When NbCoAg (space group #194) is calculated with r2SCAN, the magnetic moment is 0.43 μB/atom.
When palladium (space group #225) (+1.6% uniaxial strain along [111], other dimensions held) is calculated with r2SCAN, the ρ$_{ab}$ (phonon-limited, 300 K) is 9.941 uOhm cm, the phonon-limited resistivity along the c axis at 300 K is 10.43 uOhm cm, the λ is 0.400 and the conduction-electron mean free path at 300 K is 7.430 nm. As measured, unstrained Pd (Fm-3m) has a resistivity of 10.8 μΩ cm (bulk value) and a resistivity of 10.8 μΩ cm (293 K).